First-principles data

We ran HSE12s on trigonal Sr2Au6Ge3 (No. 157) and found that its density of states within about 0.4 eV of the Fermi level is 0.350 states/eV per atom.
When CoPdNi3 (Imm2) is calculated with DFT (r2SCAN), the net magnetic moment is 0.89 μB per atom.
We ran WC on Zn(Ag) in cubic Ag3NbS4 (No. 215) (substitution level 1/12) (remark: doubtful) and found that its net spin moment of the cell is 0.156 μB and its largest spin moment on one atom is 0.053 μB.
When Fe(Pd)⁰ (site 4 of 5) in tetragonal NbFePd14 (No. 123) (32-atom cell, chemical potentials of the pure elements) is calculated with SevenNet-0 (machine-learned potential), the formation energy is 0.26 eV.
We ran DFT (r2SCAN) on N(C) (site 1 of 2) in hexagonal Ta4GaC3 (No. 194) (5.56% N substitution) and found that its density of states within about 0.4 eV of the Fermi level is 0.300 states/eV per atom.
When orthorhombic CoPTe (No. 29) is calculated with hybrid DFT (HSE06), the calculated smallest direct gap is 1.283 eV and the hole mass (harmonic mean over directions) is 0.259 m_e.
We ran vdW-DF2 on chalcopyrite cadmium silicon arsenide and found that its volume is 27.0 Å³ per atom.
We ran HSEsol on Ni substituting for Ir (next to 6 Ir, 4 Mg and 4 Zr) in MgZr2Ir3 (P4/mmm) (1 in 12) and found that its density of states within about 0.4 eV of the Fermi level is 0.392 states/eV per atom.